First-principles data

formula  symmetry  functional  remark  energy of mixing from Bi2Se2Te and Bi2S2Te in the R3m structure [meV/atom]
Bi6S2Se4Te3  Cm  vdW-DF2  doubtful: it includes the strain energy of another functional's geometry  3.979